First-principles data

At the r2SCAN meta-GGA level, the Br$_{\mathrm{F}}$ defect in trigonal FOY shows a Q$_{Bader}$(Br), q = +2 of 0.20 e and a Q$_{Bader}$(Br), q = 0 of -0.67 e.